Crystal & Symmetry & Theory & Wave-like tunneling fraction of the lattice thermal conductivity at 300 K from the Boltzmann transport equation with r2SCAN+U [%] & Average frequency-normalised phonon broadening at 300 K at the r2SCAN+U level [%] \\
\hline
cubic NiMg$_3$O$_4$ & No. 221 & Boltzmann equation in r2SCAN+U & 2.00 & 0.9 \\